DFT results

Compound	Symmetry	System	Method	Remark	Surface energy γ [J m-2]
(110)-oriented ZrIr2Zn surface	Fm-3m	6.6 Å thick	r²SCAN	-	2.13
platinum disulfide (PtS2)	Fd-3m	(001) face, 12.5 Å thick	HSE06	doubtful: it includes the strain energy of another functional's geometry	0.92